DFT results

α-quartz SiO₂, zirconium on the silicon site adjacent to interstitial oxygen, spin-1 center in the +2 charge state, symmetry close to C1 / r2SCAN on HSE06 geometries / total spin population on the O atoms 1.98 electrons / total spin population on the Si atoms 0.02 electrons / total spin population on the Zr atoms 0.00 electrons
zincite (ZnO), oxygen divacancy, q = +1, S = 1/2, approximately C1 symmetry / r2SCAN on HSE06 geometries (remark: this charge is never the stable one) / total spin population on the O atoms 0.34 electrons / total spin population on the Zn atoms 0.66 electrons
rutile SnO2 (P42/mnm), vacancy of Sn, charge -3, spin 1/2, about C1 symmetry / PBEsol on HSE06 geometries / total spin population on the O atoms 1.02 electrons / total spin population on the Sn atoms -0.02 electrons
anatase TiO₂, oxygen–titanium divacancy, net charge -1, electron spin 1/2, roughly Cs local symmetry / DD-PBE0 on HSE06 geometries (remark: this charge is never the stable one) / total spin population on the O atoms 1.06 electrons / total spin population on the Ti atoms -0.06 electrons
m-ZrO₂, titanium on the zirconium site, q = +1, S = 1/2, approximately C1 symmetry / PBEsol on HSE06 geometries (remark: a lower, rearranged state exists) / total spin population on the O atoms 1.07 electrons / total spin population on the Ti atoms -0.03 electrons / total spin population on the Zr atoms -0.04 electrons
zircon (ZrSiO₄), missing zirconium atom, q = +1, S = 1/2, approximately C1 symmetry / r2SCAN on HSE06 geometries (remark: the state is in doubt) / total spin population on the O atoms 1.02 electrons / total spin population on the Si atoms -0.01 electrons / total spin population on the Zr atoms -0.01 electrons
Si-I, vacancy adjacent to interstitial oxygen, defect charge -1, electron spin 1/2, point symmetry close to C_2v / PBEsol on HSE06 geometries / total spin population on the O atoms 0.02 electrons / total spin population on the Si atoms 0.98 electrons